amorphous SiO₂ slab bearing 4.1 OH per square nanometer of surface, band of the antisymmetric Si-O stretch of O bonded to two Si (the lower in wavenumber of 2 such; one mode per cell) at the reacting site after the step O-H* + O-SiH3* → (O)2SiH2* + H2 (earlier: SiH3(NiPr2) binds at O-H and loses NiPr2 as HNiPr2), 1.5 nm² supercell; rev-vdW-DF2 (remark: not checked against measurements; one small patch, and a learned potential made the glass; the product may have lower forms); infrared band strength per cell for out-of-plane polarisation: 19 km/mol
(001) face of silicon (2×1 structure, rest of the surface covered with H), band of the Si-H stretch of SiH bonded to Cl and two Si (one mode per cell) at the reacting site before the step Cl* + H* → HCl(g) (with one atom from each of two neighbouring top atoms that aren't dimerised (SiH-Cl and SiH-H); each site atom also has an outer H), 2.4 nm² supercell; GGA-PBEsol (remark: not checked against measurements; rough, from few k-points); in-plane IR intensity per cell (x + y): 290 km/mol
fluorinated α-Al2O3(0001), with 5.1 terminal F and 5.1 bridging F per nm², band of the Al-F stretch of F bonded to Al (mixed with the motion of the slab's own bonds; 7 modes per cell), 1.4 nm² supercell; r²SCAN+rVV10 (remark: not checked against measurements); infrared band strength per cell for out-of-plane polarisation: 520 km/mol
hydroxylated MgO(111), with 13.1 bridging OH per nm², band of the antisymmetric C-H stretch of CH3 bonded to Si (6 modes per cell) at the reacting site after the step O-H* + SiMe3(NMe2) → O-SiMe3* + HNMe2, 0.9 nm² cell; r²SCAN+rVV10 (remark: not checked against measurements; the product may have lower forms); infrared band strength per cell for out-of-plane polarisation: 40 km/mol
AlN(10-10) surface with each top-layer Al capped by one NH₂ and each top-layer N by one H, band of the C-H stretch of CH3 bonded to N (mixed with the antisymmetric C-H stretch of CH3 bonded to N; the 2nd highest in wavenumber of 3 such; one mode per cell) at the reacting site after the step N-H* + Hf(NMe2)4 → N-Hf(NMe2)3* + HNMe2, 0.9 nm² supercell; GGA-PBEsol (remark: not checked against measurements; the product may have lower forms); infrared band strength per cell for out-of-plane polarisation: 56 km/mol
(0001) surface of β-Si₃N₄ bearing 6.0 NH₂ and 6.0 NH per square nanometer, band of the antisymmetric N-H stretch of weakly hydrogen-bonded NH2 bonded to Si (the higher in wavenumber of 2 such; one mode per cell) at the reacting site after the step Mo(CO)6 → Mo(CO)5* + CO, 1.5 nm² supercell; rev-vdW-DF2 (remark: not checked against measurements; the product may have lower forms); infrared band strength per cell for out-of-plane polarisation: 15 km/mol
HfO₂(-111) (monoclinic, hydroxylated, terminal OH 2.3/nm², bridging OH 2.3/nm²), band of the umbrella of CH3 bonded to C (one mode per cell) at the reacting site after the step OH* + EtSH → SEt* + H2O, 1.3 nm² supercell; rev-vdW-DF2 (remark: not checked against measurements; the product may have lower forms); infrared band strength per cell for out-of-plane polarisation: 0.1 km/mol